Simulation summary

We ran r²SCAN on BaMgSe$_{2}$ (space group Cmcm, orthorhombic) and found that its hole mass (harmonic mean over directions) is 0.628 m_e.
When In$_{3}$GaS$_{6}$ (space group R3, rhombohedral) is calculated with r²SCAN, the hole mass (harmonic mean over directions) is 0.688 m_e.
We ran HLE17 on PbMg4Se5 (space group Imm2) (remark: doubtful) and found that its hole mass (harmonic mean over directions) is 3.834 m_e.
When BeCd2STe2 (space group Cm) is calculated with r²SCAN, the hole mass (harmonic mean over directions) is 0.305 m_e, the shear modulus (Hill average) is 21.56 GPa, the Young's modulus (Hill average) is 56.82 GPa, the Poisson's ratio (Hill average) is 0.318 and the longitudinal speed of sound in a polycrystal is 3.901 km/s.
We ran MS2 on IrGaS (space group Pmn2$_{1}$, orthorhombic) and found that its hole mass (harmonic mean over directions) is 0.329 m_e.
When Rb$_{2}$PbZnF$_{6}$ (space group Fm$\bar{3}$m, cubic) is calculated with GGA-PBEsol, the hole mass (harmonic mean over directions) is 0.847 m_e, the shear modulus (Hill average) is 18.36 GPa, the Young's modulus (Hill average) is 49.93 GPa, the elastic constant C11 is 107.8 GPa and the elastic constant C12 is 34.97 GPa.
We ran mBJ on CaGeTe$_{2}$ (space group R$\bar{3}$m, rhombohedral) and found that its hole mass (harmonic mean over directions) is 0.581 m_e.
When MgHg$_{2}$Zn$_{2}$Te$_{5}$ (space group R3m, rhombohedral) is calculated with HLE17, the hole mass (harmonic mean over directions) is 0.208 m_e.
When BaGaPO (space group P3m1, trigonal) is calculated with TASK, the hole mass (harmonic mean over directions) is 0.277 m_e.
We ran r²SCAN on SnGeSi$_{4}$ (space group P3m1, trigonal) and found that its hole mass (harmonic mean over directions) is 0.172 m_e.
When GaAl$_{2}$NP$_{2}$ (space group P3m1, trigonal) is calculated with r²SCAN, the hole mass (harmonic mean over directions) is 0.319 m_e.
We ran TASK on Ba$_{3}$SrTaNbSe$_{9}$ (space group P3m1, trigonal) and found that its hole mass (harmonic mean over directions) is 0.688 m_e.
We ran PBEsol+D3 on K$_{2}$AuH$_{5}$ (space group I4mm, tetragonal) and found that its hole mass (harmonic mean over directions) is 2.166 m_e.
When LaLu$_{3}$Se$_{4}$F$_{4}$ (space group Imm2, orthorhombic) is calculated with GGA-PBEsol, the hole mass (harmonic mean over directions) is 0.656 m_e and the highest zone-centre vibration of the computed cell is 474.7 cm⁻¹.
When BeCd$_{2}$S$_{2}$Se (space group Imm2, orthorhombic) is calculated with GGA-PBEsol, the hole mass (harmonic mean over directions) is 0.319 m_e, the shear modulus (Hill average) is 23.80 GPa, the Young's modulus (Hill average) is 63.78 GPa, the Poisson's ratio (Hill average) is 0.340 and the longitudinal speed of sound in a polycrystal is 4.534 km/s.
We ran GGA-PBEsol on LaNaOSe (space group P4/nmm, tetragonal) (remark: doubtful) and found that its hole mass (harmonic mean over directions) is 0.622 m_e.
When PbZn3Hg2S5Se (space group Cm) is calculated with GGA-PBEsol (remark: doubtful), the hole mass (harmonic mean over directions) is 0.627 m_e.
When Ba$_{2}$SrNiO$_{4}$ (space group C2/c, monoclinic) is calculated with r²SCAN (remark: doubtful), the hole mass (harmonic mean over directions) is 4.396 m_e.
We ran AM05 on Cd$_{4}$ZnSeTe$_{4}$ (space group R3m, rhombohedral) and found that its hole mass (harmonic mean over directions) is 0.161 m_e.
When Ca$_{3}$NbN$_{3}$ (space group Cmcm, orthorhombic) is calculated with SCAN (remark: doubtful), the hole mass (harmonic mean over directions) is 0.484 m_e.
We ran LDA+U on BaMnZnF6 (space group P312) (remark: doubtful) and found that its hole mass (harmonic mean over directions) is 7.048 m_e.
We ran AM05 on Ra2TlTaO6 (space group Fm-3m) (remark: doubtful) and found that its hole mass (harmonic mean over directions) is 0.755 m_e.
We ran r²SCAN on Ca$_{4}$Zr$_{3}$PbO$_{12}$ (space group Im$\bar{3}$m, cubic) and found that its hole mass (harmonic mean over directions) is 1.300 m_e.
We ran PBEsol+SOC on NaLi$_{3}$TiS$_{4}$ (space group P$\bar{4}$3m, cubic) and found that its hole mass (harmonic mean over directions) is 1.798 m_e.